{"formula": "V3SiC", "sg": "#62", "xc": "r²SCAN", "shortest V–C bond length [Å]": 1.97, "shortest V–Si bond length [Å]": 2.47}
{"formula": "C12H14O5S", "sg": "#2", "xc": "r2SCAN+rVV10", "shortest C–H bond length [Å]": 1.09, "shortest C–O bond length [Å]": 1.22, "shortest O–S bond length [Å]": 1.44, "closest C–C contact distance [Å]": 1.47}
{"formula": "SrPdPuSe3", "sg": "Cmcm", "xc": "r²SCAN", "shortest Pd–Se bond length [Å]": 2.54, "shortest Pu–Se bond length [Å]": 2.87, "shortest Sr–Se bond length [Å]": 3.10}
{"formula": "CsHgF5", "sg": "#74", "xc": "r²SCAN", "shortest Hg–F bond length [Å]": 1.94, "shortest Cs–F bond length [Å]": 2.96}
{"formula": "Ti2RuZn", "sg": "P4/mmm", "xc": "r²SCAN", "shortest Ti–Ru bond length [Å]": 2.65, "shortest Ti–Zn bond length [Å]": 2.71}
{"formula": "Na3BaYb2BiSb2", "sg": "#38", "xc": "r2SCAN+rVV10", "shortest Na–Bi bond length [Å]": 3.02, "shortest Na–Sb bond length [Å]": 3.04, "shortest Yb–Bi bond length [Å]": 3.34, "shortest Na–Ba bond length [Å]": 3.48}
{"formula": "Rh2Zn5", "sg": "#166", "xc": "r²SCAN", "shortest Rh–Zn bond length [Å]": 2.49, "closest Zn–Zn contact distance [Å]": 2.60}
{"formula": "La3Ge3Br2", "sg": "#12", "xc": "r2SCAN+rVV10", "closest Ge–Ge contact distance [Å]": 2.54, "shortest La–Br bond length [Å]": 3.01, "shortest La–Ge bond length [Å]": 3.08}
{"formula": "Tl4TiS4", "sg": "#14", "xc": "r2SCAN+rVV10", "shortest Ti–S bond length [Å]": 2.25, "shortest Tl–S bond length [Å]": 2.95}
{"formula": "BaThWN4", "sg": "#11", "xc": "r²SCAN", "shortest W–N bond length [Å]": 1.82, "shortest Th–N bond length [Å]": 2.38, "shortest Ba–N bond length [Å]": 2.69}
{"formula": "RaTiTeO6", "sg": "#163", "xc": "r²SCAN", "shortest Te–O bond length [Å]": 1.93, "shortest Ti–O bond length [Å]": 1.97, "shortest Ra–O bond length [Å]": 2.79}
{"formula": "RhPtZnAl", "sg": "#216", "xc": "r²SCAN", "shortest Pt–Zn bond length [Å]": 2.61, "shortest Rh–Al bond length [Å]": 2.61, "shortest Rh–Zn bond length [Å]": 2.61}
{"formula": "CsCu2I2Cl", "sg": "#11", "xc": "r2SCAN+rVV10", "shortest Cu–Cl bond length [Å]": 2.38, "shortest Cu–I bond length [Å]": 2.59, "shortest Cs–Cl bond length [Å]": 3.49}
{"formula": "K4Zn2SnSi", "sg": "#38", "xc": "r²SCAN", "shortest Zn–Si bond length [Å]": 2.34, "shortest Zn–Sn bond length [Å]": 2.59, "closest K–K contact distance [Å]": 3.49, "shortest K–Si bond length [Å]": 3.59}
{"formula": "Mg3MnNi2", "sg": "#227", "xc": "r²SCAN", "shortest Mn–Ni bond length [Å]": 2.46, "shortest Mg–Ni bond length [Å]": 2.78}
{"formula": "NbCuZnGa", "sg": "#47", "xc": "r²SCAN", "shortest Cu–Zn bond length [Å]": 2.70, "shortest Nb–Ga bond length [Å]": 2.70}